Calculated properties

We ran PBEsol on trigonal Na2Li2Cu3Ge2C6 [P-3m1] and found that its shear modulus is 38 GPa and its Young's modulus is 97 GPa.
When rhombohedral Ba4BiSb3O12 [R-3] is calculated with r2SCAN, the enthalpy of formation is -2.22 eV/atom.
When cubic MgBe7Te8 [P213] is calculated with HSE06, the calculated E_gap is 2.76 eV.
When tetragonal BiSc2GeO2 [P4/nmm] is calculated with PBEsol, the V/N is 17.6 Å³ per atom.
We ran AMSET without the carriers' screening of phonons (r2SCAN's bands fitted to HSE06's, with spin-orbit coupling) on cubic NaSrHgBi [F-43m] (temperature: 300, bands: hse06, carriers: holes, doping: 19) and found that its intrinsic hole–polar-phonon scattering rate at 300 K is 32.0 per ps and its AMSET-predicted Seebeck coefficient α at nh = 10¹⁹ cm⁻³ and T = 300 K is 351 uV/K.
When simple cubic barium bismuthate is calculated with r2SCAN+rVV10, the bulk modulus K is 127 GPa. Experiment gives BaBiO3 (C2/m) a bulk modulus of 157 GPa (high-pressure X-ray diffraction).
We ran Boltzmann equation in r2SCAN on Zn2AsN3 [Imm2] (temperature: 300) and found that its directionally averaged lattice contribution to the thermal conductivity at 300 K (DFT, r2SCAN) is 41.5 W/(m K), its lowest principal lattice thermal conductivity at 300 K from the phonon Boltzmann equation with r2SCAN force constants is 37.56 W/(m K), its lattice thermal conductivity anisotropy ratio κ_max/κ_min at 300 K (BTE, r2SCAN) is 1.22, its ⟨Γ/ω⟩ (phonon BTE, r2SCAN, 300 K) is 0.81 % and its ratio of coherence conductivity κc to total lattice thermal conductivity κL at 300 K (BTE with the r2SCAN functional) is 0.49 %.
We ran r2SCAN on Tb3ThC2 [R-3m] and found that its ratio of the second-largest to the largest principal plasma energy is 1, its solar-weighted absorptance of a planar surface is 50 %, its visible light transmittance of a film 10 nm thick is 39 %, its plasmonic figure of merit −ε′/ε″ at 633 nm is 0.00, its R(633 nm) is 42 % and its variation of reflectance R with polarisation at 633 nm is 11 points.
When triclinic TaRe5Te8 [P1] is calculated with HSE06, the calculated direct band gap is 1.26 eV.
We ran r2SCAN+rVV10 on cubic ZrRhCuSn [F-43m] and found that its bulk modulus K is 167 GPa.
When tetragonal Nb8Re2O7 [P4/mmm] is calculated with r2SCAN, the enthalpy of formation is -1.80 eV/atom.
We ran r2SCAN+U on rhombohedral Al3CrO6 [R3] and found that its bulk modulus K is 250 GPa.